According to HSEsol, Mg_{Al}-F_{O} in rhombohedral perovskite LaAlO3 (most stable geometry for each charge state) (remark: rough, as the host's stress is far from linear; not checked against measurements) has a pressure coefficient of the energy separation from the VBM up to the (+1/0) level of -5 meV/GPa and a pressure coefficient of the (+1/0) transition level relative to the conduction band, as depth below the CBM of -6 meV/GPa.